Q: What does GW (G0W0 from r2SCAN) give for the (001) facet of monoclinic RhTaO4 (P2/c, No. 13) (7.7-Å-thick slab)?
A: The computed band gap is 1.55 eV.

Task: estimate the PBEsol+DMFT result for the (111) facet of cubic Co8N (Fm-3m, No. 225) (8.2-Å-thick slab).
Answer: computed band gap 0.00 eV

Q: What does DFT-PBEsol give for the (001) facet of monoclinic germanium ditelluride (C2/c, No. 15) (17.2-Å-thick slab) (remark: doubtful: the gap is so narrow that the bands may be crossed or inverted)?
A: The computed band gap is 0.03 eV.
Measurements on GeTe2 (phase not stated) find an optical gap of 0.84 eV (film, annealed at 80 °C, partly crystallised, Tauc plot).

Task: estimate the mBEEF result for Ni4MnFe3 (I4/mmm).
Answer: computed band gap 0.00 eV

Q: What does DFT (r2SCAN) give for the (110) surface of NbRhCoGa (F-43m) (4.3 Å film)?
A: The computed band gap is 0.00 eV.

Q: What does hybrid DFT (HSE06) give for tetragonal Co2NiAl5 (I4mm, No. 107)?
A: The computed band gap is 0.00 eV.

Task: estimate the DFT (r2SCAN) result for the (100) surface of Ni4Cu3Zn (I4/mmm) (9.9 Å film).
Answer: computed band gap 0.00 eV

Task: estimate the HISS result for the (11-20) surface of NaScS2 (R-3m) (7.4 Å film).
Answer: computed band gap 3.66 eV

Q: What does HSE03 give for orthorhombic Hf3Pt2PdZnIn2 (Amm2, No. 38)?
A: The computed band gap is 0.00 eV.

Q: What does DFT (r2SCAN) give for a (101)-oriented film of Sr2YCu3O6 (around 11 Å in thickness, indices relative to the ordered structure's axes, outermost Cu exchanged for Ag)?
A: The computed band gap is 0.00 eV.

Task: estimate the DFT (LDA) result for tetragonal Rb2ZrBr5Cl (I4mm, No. 107).
Answer: computed band gap 2.65 eV

Task: estimate the hybrid DFT (HSE06) result for the (001) facet of α-digallium tetrabromide (Pnna, No. 52) (10.0-Å-thick slab).
Answer: computed band gap 4.22 eV